rVV10 predicts that C36H30N4 in P-1, triclinic (at 2 GPa) (remark: without LO-TO splitting) has a highest zone-center phonon of 3181 cm-1.
HSE12 predicts that Cu3CdPd in C2/c, monoclinic has a density of states within about 0.2 eV of the Fermi level of 0.214 states/eV per atom.
evGW0@r2SCAN predicts that In2O3 in Cmc2_1, orthorhombic has a calculated smallest direct gap of 2.927 eV. Experimentally, In2O3 (cubic, Ia-3) has a band gap of 2.8 eV (direct).
SevenNet-0 (machine-learned potential) gives AuCu2Al3 in P4/mmm (remark: without LO-TO splitting) a highest zone-center phonon of 359 cm-1.
DFT (PBEsol) gives Mg2ZrTiO6 in R3 a median energy of the optical transitions of 7.078 eV.
rev-vdW-DF2 predicts that HgCu2GeSeTe3 in Cm, monoclinic (remark: doubtful: it includes the strain energy of another functional's geometry) has a formation energy of -0.10 eV/atom.
r2SCAN+rVV10 gives GaPtIrFe in F-43m, cubic (lattice fixed to that of FeIrNiGa) a magnetic moment of 0.89 μB/atom.
hybrid DFT (HSE06) gives Pb3SnMg2Fe6 in Imm2, orthorhombic (at 9 GPa) a volume of 18.2 Å³/atom.
DFT (r2SCAN) gives MnTa3O8 in Cm, monoclinic (remark: not the ground state) a density of 7.423 g/cm³, a mean distance to the nearest neighbour of 1.926 Å, a lattice constant a of 12.56 Å, a lattice constant b of 3.946 Å, a lattice constant c of 6.822 Å and a β of the conventional cell of 106.2 °.
r2SCAN-L gives Ti3SSe3Te2 in P3m1, trigonal (lattice fixed to that of Zr3SSe3Te2) a density of states within about 0.2 eV of the Fermi level of 0.483 states/eV per atom.
PBEsol+U predicts that Ti2Sr2Sb2OF2 in I4/mmm, tetragonal has a density of states within about 0.2 eV of the Fermi level of 0.382 states/eV per atom.
DFT (PBEsol) gives AlScCs2F4Cl4 in I4/mmm, tetragonal (lattice fixed to that of Rb2ScAlF4Cl4) a calculated band gap of 4.56 eV.
DFT (PBEsol) predicts that Ga2Mg5Sr in Immm, orthorhombic has a formation energy of -0.22 eV/atom.
DFT (r2SCAN) predicts that PdWV6 in Fmmm, orthorhombic has a volume of 13.7 Å³/atom.
DFT (r2SCAN) gives Mn4N in Pm-3m, cubic (-0.8% strain applied along the [111] axis) a density of states within about 0.2 eV of the Fermi level of 0.851 states/eV per atom, a spin polarisation near the Fermi level of -62.16 % and a largest spin moment on one atom of 3.966 μB. As measured, unstrained Mn4N (Pm-3m) has an ordered moment of 3.8 μB (for Mn, 1a site).
hybrid DFT (HSE06) predicts that Ga2InBP4 in R3m, rhombohedral has a calculated band gap of 0.94 eV.
SOGGA gives InCoTiHf in P4mm, tetragonal (-2% strain applied along the [110] axis) a density of states within about 0.2 eV of the Fermi level of 1.142 states/eV per atom, a mean Fermi velocity of 2.058 10⁵ m/s, a spin polarisation near the Fermi level of 5.66 % and a largest spin moment on one atom of 0.639 μB.
DFT (PBEsol) predicts that Cr3Ti3CN5 in P3m1, trigonal has a density of states within about 0.4 eV of the Fermi level of 0.631 states/eV per atom, a spin polarisation near the Fermi level of 32.36 % and a largest spin moment on one atom of 2.229 μB.
rev-vdW-DF2 predicts that W3VNb2 in P4/mmm, tetragonal has a calculated band gap of 0.00 eV.
SevenNet-l3i5 (machine-learned potential) predicts that Ti3Fe4Sn in P4/mmm has an elastic constant C44 of 55.73 GPa, a Poisson's ratio (Hill average) of 0.360, a longitudinal speed of sound in a polycrystal of 6.205 km/s, a transverse speed of sound in a polycrystal of 2.902 km/s and an elastic Debye temperature of 409.4 K.
rev-vdW-DF2 gives AlCo5 in P4/mmm, tetragonal a magnetic moment of 1.13 μB/atom.
hybrid DFT (HSE06) gives Ga4Ta2Sc in I4/mmm, tetragonal (lattice fixed to that of ScV2Ga4) a density of states within about 0.2 eV of the Fermi level of 0.317 states/eV per atom, a shear modulus (Hill average) of 122.0 GPa, a Young's modulus (Hill average) of 308.6 GPa, an elastic constant C11 of 330.2 GPa, an elastic constant C12 of 174.4 GPa and an elastic constant C13 of 132.5 GPa.
DFT (PBEsol) gives In6AgZnAu4Y4Cd2 in Imm2, orthorhombic a volume of 21.6 Å³/atom.
DFT (PBEsol) predicts that PdNi2Zr5 in P-4m2, tetragonal has a formation energy of -0.24 eV/atom.
DFT (r2SCAN) predicts that Be2Cd2SeTe3 in P3m1, trigonal has a hole mass (harmonic mean over directions) of 0.337 m_e, a shear modulus (Hill average) of 18.45 GPa, a Young's modulus (Hill average) of 49.06 GPa, an elastic constant C11 of 64.41 GPa and an elastic constant C12 of 37.45 GPa.
PBEsol+SOC gives GaHf2N in R-3m, rhombohedral a density of states within about 0.2 eV of the Fermi level of 0.359 states/eV per atom.
MACE-MPA-0 (machine-learned potential) gives Fe4NbHf2Ge4 in Immm, orthorhombic a volume of 14.8 Å³/atom.
DFT (PBEsol) predicts that Bi2Mn6P in P-62m, hexagonal (AFM, alternating (0001) planes) has a volume of 15.6 Å³/atom.
hybrid DFT (HSE06) predicts that BeAs2 in C2/c, monoclinic ((001) in-plane biaxial strain of -1.6%) has a lattice constant a of 10.48 Å, a lattice constant b of 10.48 Å, a lattice constant c of 8.428 Å, a density of 4.796 g/cm³, a mean distance to the nearest neighbour of 2.212 Å and a shortest distance from As to its first shell of neighbours of 2.188 Å.
DFT (PBEsol) predicts that HfSc2Pt2Ag3 in Amm2 has a volume of 18.4 Å³/atom.
DFT (r2SCAN) gives MgPd5Al4 in P4/mmm (-3% biaxial strain in the (100) plane) a volume of 14.3 Å³/atom.
r2SCAN+D3(BJ) gives perfluoronaphthalene (C10F8) (at 1.5 GPa) a longest distance from C to its first shell of neighbours of 1.432 Å and a change in volume of -9.211 %.